{"compound": "Nb3TaSe8", "space_group": "R3m", "method": "vdW-DF3-opt2", "remark": "doubtful: the cell and its end members may not have kept one structure", "excess enthalpy over a mechanical mixture of R3m TaSe2 and R3m NbSe2 [meV/atom]": -1.644}